Simulation summary

Crystal, Symmetry, Case, Method, Density of electronic states g(E) within roughly 0.4 eV on either side of the Fermi level [states/eV per atom], Spin polarization near the Fermi level [%], Total spin magnetic moment of the cell [μB], Largest on-site spin moment [μB]
Fe3GaTa2, "P63/mmc, no. 194", "Ga-site Hg, substitution level 1/6", DFT-PBEsol, 0.879, 8.02, 26.17, 1.562